Calculated properties

When a W_Cr center in Y2CrMoCSi2 (Cm) (site fraction 1/4) is calculated with BEEF-vdW (remark: doubtful: it includes the strain energy of another functional's geometry), the substitution energy is 0.11 eV.
When the (010) surface of PbSn5Se6 (C2/m) (12.7 Å film) is calculated with r2SCAN+rVV10, the surface energy is 0.37 J/m2.
When a Zn_Hg center (site 1 of 3) in Cd5Hg3Te8 (Cm) (site fraction 1/6) is calculated with PBEsol+D3, the theoretical gap between filled and empty levels is 0.036 eV.
We ran r2SCAN+D4 on a Cu_i[0] center in BeZnSe2 (Cm) (32-atom supercell) and found that its net spin moment of the cell is 1 μB and its largest spin moment on one atom is 0.141 μB.